Task: estimate the the bands' velocities (r²SCAN, with PBEsol's spin-orbit correction) result for permingeatite (Cu₃SbSe₄).
Answer: plasma energy in r2SCAN, with any correction for spin-orbit coupling 1.69 eV

Task: estimate the the bands' velocities (r²SCAN, with PBEsol's spin-orbit correction) result for Hf4C2N (C2/m).
Answer: plasma energy in r2SCAN, with any correction for spin-orbit coupling 3.33 eV

Task: estimate the the bands' velocities (r²SCAN, with PBEsol's spin-orbit correction) result for BaHg₂Sn₂ intermetallic (C2/m, monoclinic).
Answer: plasma energy in r2SCAN, with any correction for spin-orbit coupling 2.21 eV

Q: What does the bands' velocities (r²SCAN, with PBEsol's spin-orbit correction) give for NbW2C2 (R-3m)?
A: The plasma energy in r2SCAN, with any correction for spin-orbit coupling is 5.62 eV.

Q: What does the bands' velocities (r²SCAN, with PBEsol's spin-orbit correction) give for Sc2SnSb (Cmcm)?
A: The plasma energy in r2SCAN, with any correction for spin-orbit coupling is 2.56 eV.

Q: What does the bands' velocities (r²SCAN, with PBEsol's spin-orbit correction) give for Hf₂ZrSnN (hafnium zirconium tin nitride) (Cmcm, orthorhombic)?
A: The plasma energy in r2SCAN, with any correction for spin-orbit coupling is 3.33 eV.

Task: estimate the the bands' velocities (r²SCAN, with PBEsol's spin-orbit correction) result for CeNi2Al (P63/mmc).
Answer: plasma energy in r2SCAN, with any correction for spin-orbit coupling 3.26 eV

Task: estimate the the bands' velocities (r²SCAN, with PBEsol's spin-orbit correction) result for Ge₂Te₃ (P3̄m1, trigonal).
Answer: plasma energy in r2SCAN, with any correction for spin-orbit coupling 4.29 eV